When a (11-20) slab of Al3NiPt (~8 Å thick, outermost Al replaced by Ru) is calculated with DFT (PBE), the vacuum work function is 4.85 eV.
We ran DFT (PBEsol) on the bcc Fe (110) surface (film 13.8 angstroms in thickness) and found that its vacuum work function is 4.96 eV. Experiment gives the (110) surface of Fe (Im-3m) a work function of 5.05 eV (bcc, single crystal, (110) face).